Task: estimate the r2SCAN result for Cl_Se (3-fold site) in Ga₅P₃Se₃ [Pm] (1 in 9).
Answer: cell length a 3.892 Å, length of lattice vector b 11.61 Å, lattice parameter c 5.514 Å, mean distance between the dopant and its 3 nearest neighbours 2.545 Å and per-atom volume change ΔV/V_0 1.185 %

Q: What does r2SCAN give for Ge_Bi in Au₅CuBi [P4/mmm] (1 in 4)?
A: The cell length a is 3.970 Å, the lattice parameter c is 8.536 Å, the mean distance between the dopant and its 8 nearest neighbours is 2.911 Å and the per-atom volume change ΔV/V_0 is -1.781 %.

Task: estimate the PBEsol result for a film with its surfaces parallel to the (001) planes of NiGaO₃ (about 9 Å thick ({0001} on the underlying hexagonal axes)).
Answer: cell length a 4.943 Å, length of lattice vector b 4.944 Å, average nearest-neighbor distance ⟨d_NN⟩ 1.871 Å and height difference Δz between the highest and lowest atoms 6.745 Å

Q: What does r2SCAN give for InGa₃P₂As₂ [R3m]?
A: The cell length a is 4.002 Å and the lattice parameter c is 78.99 Å.

Q: What does r2SCAN give for Sc substituting for Nb in LiNbO2 [P63/mmc] (1 in 8)?
A: The cell length a is 2.923 Å, the lattice parameter c is 10.36 Å, the mean distance between the dopant and its 6 nearest neighbours is 2.151 Å and the per-atom volume change ΔV/V_0 is 0.892 %.

Task: estimate the r2SCAN result for Au substituting for Ni in CaYNi4Si4 [Cmmm] (1 in 12).
Answer: cell length a 5.617 Å, length of lattice vector b 5.636 Å, lattice parameter c 9.634 Å, mean distance between the dopant and its 4 nearest neighbours 2.458 Å and per-atom volume change ΔV/V_0 1.855 %

Task: estimate the r2SCAN result for Sn_Si in Sc₃SiTe₂ [C2/m] (1 in 6).
Answer: cell length a 7.065 Å, length of lattice vector b 12.23 Å, lattice parameter c 7.138 Å, mean distance between the dopant and its 6 nearest neighbours 2.868 Å and per-atom volume change ΔV/V_0 1.290 %

Q: What does r2SCAN give for HfVAu₄ [P4/mmm]?
A: The cell length a is 3.501 Å, the lattice parameter c is 8.631 Å, the mass per unit volume is 15.97 g/cm^3, the average nearest-neighbor distance ⟨d_NN⟩ is 2.834 Å and the minimum interatomic distance is 2.789 Å.

Task: estimate the HSE06 result for SrIn₂S₄ (strontium thioindate) [I422].
Answer: cell length a 7.550 Å, lattice parameter c 6.477 Å, mass per unit volume 4.007 g/cm^3, average nearest-neighbor distance ⟨d_NN⟩ 2.582 Å and average distance from In to its 4 nearest neighbors 2.475 Å

Q: What does r2SCAN give for Ba₂Mg₂ScBi₄ [C2/m]?
A: The cell length a is 16.82 Å, the length of lattice vector b is 4.796 Å, the lattice parameter c is 7.811 Å, the mass per unit volume is 6.716 g/cm^3, the average nearest-neighbor distance ⟨d_NN⟩ is 3.042 Å and the lattice angle β of the conventional cell is 109.1 degrees.

Task: estimate the r2SCAN result for ScCo4Zn [F-43m].
Answer: cell length a 6.764 Å

Task: estimate the r2SCAN result for Ag₃SbTe₄ [Pmn2₁].
Answer: cell length a 9.047 Å, length of lattice vector b 7.840 Å and lattice parameter c 7.484 Å